Computed values

Crystal & Case & Theory & Remark & E$_{B}$(Al 2p3/2) − E$_{B}$(substrate Al 2p3/2) [eV] \\
\hline
bare alpha-Al$_{2}$O$_{3}$ (0001) & surface Al atom (bonded to 3 O, and to Cl of the adsorbate; 0.5 Å above the adsorbate-free surface's top heavy atom) beside reacted WOCl4 (split into Cl2OW (on Al and O) and 2 × Cl (on Al)), at a coverage of 0.73/nm² & HSE06 ΔSCF on r2SCAN+rVV10 geometries & its lab check passed, but had no case like this; other products may be lower & -0.62 \\